First-principles data

Task: estimate the Boltzmann equation in the hybrid HSE06 result for Zn4MnSe4S in #44 (remark: without scattering by spins).
Answer: HSE06 Boltzmann-transport lattice thermal conductivity anisotropy (highest/lowest direction) at 300 K 1.31, lattice thermal conductivity along the least conductive direction at 300 K (BTE, HSE06) 10.50 W/mK and directionally averaged HSE06 κL at 300 K 12.26 W/mK

Task: estimate the Boltzmann equation in the hybrid HSE06 result for NiRhTeO6 in #102 (remark: without scattering by spins).
Answer: HSE06 Boltzmann-transport lattice thermal conductivity anisotropy (highest/lowest direction) at 300 K 1.40, lattice thermal conductivity along the least conductive direction at 300 K (BTE, HSE06) 26.79 W/mK and directionally averaged HSE06 κL at 300 K 30.37 W/mK

Q: What does Boltzmann equation in the hybrid HSE06 give for HfMoN2 in #62 (remark: without scattering by electrons; metallic, and in good metals electrons carry most of the heat; the lattice part leaves out scattering by electrons, so may be too high)?
A: The HSE06 Boltzmann-transport lattice thermal conductivity anisotropy (highest/lowest direction) at 300 K is 2.29, the lattice thermal conductivity along the least conductive direction at 300 K (BTE, HSE06) is 11.15 W/mK, the average lattice thermal conductivity at 300 K from the Boltzmann transport equation (HSE06) is 16.22 W/mK and the orientation-averaged phonon thermal conductivity at 300 K for a crystallite size of 20 nm, calculated with the HSE06 hybrid functional is 5.29 W/mK.

Q: What does Boltzmann equation in the hybrid HSE06 give for ZrTiF6 in #225 (remark: without scattering by spins)?
A: The HSE06 Boltzmann-transport lattice thermal conductivity anisotropy (highest/lowest direction) at 300 K is 1.10, the lattice thermal conductivity along the least conductive direction at 300 K (BTE, HSE06) is 3.53 W/mK and the directionally averaged HSE06 κL at 300 K is 3.67 W/mK.

Task: estimate the Boltzmann equation in the hybrid HSE06 result for Mg3NiO4 in #221 (remark: without scattering by spins).
Answer: HSE06 Boltzmann-transport lattice thermal conductivity anisotropy (highest/lowest direction) at 300 K 1.00 and directionally averaged HSE06 κL at 300 K 37.7 W/mK

Q: What does Boltzmann equation in the hybrid HSE06 give for Na2CuFeO4 in #10 (remark: without scattering by spins)?
A: The HSE06 Boltzmann-transport lattice thermal conductivity anisotropy (highest/lowest direction) at 300 K is 2.15, the lattice thermal conductivity along the least conductive direction at 300 K (BTE, HSE06) is 6.90 W/mK and the directionally averaged HSE06 κL at 300 K is 11.78 W/mK.

Task: estimate the Boltzmann equation in the hybrid HSE06 result for InV3O8 in P1 (remark: without scattering by spins).
Answer: HSE06 Boltzmann-transport lattice thermal conductivity anisotropy (highest/lowest direction) at 300 K 1.59, lattice thermal conductivity along the least conductive direction at 300 K (BTE, HSE06) 2.72 W/mK, average lattice thermal conductivity at 300 K from the Boltzmann transport equation (HSE06) 3.61 W/mK and orientation-averaged phonon thermal conductivity at 300 K for a crystallite size of 50 nm, calculated with the HSE06 hybrid functional 2.4 W/mK

Task: estimate the Boltzmann equation in the hybrid HSE06 result for ZnNiGe2O6 in #15 (remark: without scattering by spins).
Answer: HSE06 Boltzmann-transport lattice thermal conductivity anisotropy (highest/lowest direction) at 300 K 2.22, lattice thermal conductivity along the least conductive direction at 300 K (BTE, HSE06) 4.04 W/mK and directionally averaged HSE06 κL at 300 K 6.02 W/mK

Task: estimate the Boltzmann equation in the hybrid HSE06 result for Mg2ZnS3 in #9.
Answer: HSE06 Boltzmann-transport lattice thermal conductivity anisotropy (highest/lowest direction) at 300 K 1.21, HSE06 lattice thermal conductivity along the least conductive direction at 300 K 11.6 W/mK, mean relative phonon linewidth at 300 K (BTE, HSE06) 0.86 % and average lattice thermal conductivity at 300 K from the Boltzmann transport equation (HSE06) 12.80 W/mK

Task: estimate the Boltzmann equation in the hybrid HSE06 result for HfSbTe in #71 (remark: without scattering by electrons; metallic, and in good metals electrons carry most of the heat; the lattice part leaves out scattering by electrons, so may be too high).
Answer: HSE06 Boltzmann-transport lattice thermal conductivity anisotropy (highest/lowest direction) at 300 K 1.62, lattice thermal conductivity along the least conductive direction at 300 K (BTE, HSE06) 8.68 W/mK and directionally averaged HSE06 κL at 300 K 10.88 W/mK

Q: What does Boltzmann equation in the hybrid HSE06 give for Sr7Pb3N2 in #65 (remark: without scattering by electrons; metallic, and in good metals electrons carry most of the heat; the lattice part leaves out scattering by electrons, so may be too high)?
A: The HSE06 Boltzmann-transport lattice thermal conductivity anisotropy (highest/lowest direction) at 300 K is 2.17, the HSE06 lattice thermal conductivity along the least conductive direction at 300 K is 0.95 W/mK and the average lattice thermal conductivity at 300 K from the Boltzmann transport equation (HSE06) is 1.59 W/mK.

Q: What does Boltzmann equation in the hybrid HSE06 give for Magnéli phase tetravanadium heptoxide (remark: without scattering by spins)?
A: The HSE06 Boltzmann-transport lattice thermal conductivity anisotropy (highest/lowest direction) at 300 K is 1.34, the lattice thermal conductivity along the least conductive direction at 300 K (BTE, HSE06) is 10.34 W/mK and the average lattice thermal conductivity at 300 K from the Boltzmann transport equation (HSE06) is 12.06 W/mK.